{"compound": "TaNb2", "space_group": "Cmcm, no. 63", "method": "HISS", "DOS near E_F (about ±0.2 eV) [states/eV per atom]": 1.108}